Q: What does PET-MAD-S 1.6 (machine-learned potential) give for HfCu4Zn4 (space group #139) (remark: doubtful: it relaxed to a cell whose proportions differ from the given one's by over 8%)?
A: The isotropic shear modulus μ (Hill approximation) is 38.63 GPa, the Young's modulus (Voigt–Reuss–Hill average) is 104.0 GPa, the elastic modulus C11 is 158.4 GPa, the elastic modulus C12 is 69.42 GPa, the elastic modulus C13 is 107.5 GPa and the elastic modulus C33 is 138.2 GPa.

Task: estimate the DFT-PBEsol result for the VOF(001) surface (space group #92) (4.6 Å film).
Answer: DOS near E_F (about ±0.2 eV) 0.553 states/eV per atom, DOS spin polarization near E_F 100 % and maximum spin magnetic moment on a single atom 1.554 μB

Q: What does TM give for the Mg2CdZn2Te5(100) surface (space group #119) (6.7 Å film)?
A: The IP is 5.34 eV.

Task: estimate the DFT-r2SCAN result for Hf4AlGaN2 (space group #10).
Answer: average volume per atom 15.4 Å³ per atom